DFT results

Within HSE06 on r2SCAN geometries, an In atom (neighbours O at 2.04, 2.07, 2.11, 2.15 and 2.20 Å; nearest metal Ga at 3.19 Å; 4.93 Å from the defect) at an O vacancy holding one H (charge 0; as H on metal; the missing O was bonded to 2 Ga and 1 Zn; nearest metals Zn at 1.8 Å, Ga at 1.9 Å, Ga at 1.9 Å, Zn at 3.2 Å and In at 3.3 Å) in am-InGaZnO4 (remark: a learned potential made the glass; it may ionize in a larger cell; this form is never the stable one in HSE06) is found to have an atomic s spin population ρ_s in the PAW sphere of 0.003 electrons, a l = 1 projected spin population in the atom's PAW augmentation sphere of 0.002 electrons and a d-orbital spin population in the atom's PAW sphere of 0.001 electrons.

An O atom (neighbours Ga at 1.79 Å (which has 3 O), Ga at 1.99 Å (5 O), In at 2.14 Å (5 O); 2.1 Å from the defect) at an O vacancy (charge +1; the missing O was bonded to 2 Ga and 1 Zn; nearest metals Zn at 2.0 Å, Ga at 2.3 Å, Ga at 2.4 Å, Ga at 3.0 Å and In at 3.4 Å) in amorphous oxide with a metal composition of In:Ga:Zn = 1:3:2 was studied in HSE06 on r2SCAN geometries (remark: a learned potential made the glass; this form is never the stable one in HSE06), where its atomic s spin population ρ_s in the PAW sphere equals 0.008 electrons and its l = 1 projected spin population in the atom's PAW augmentation sphere equals 0.063 electrons.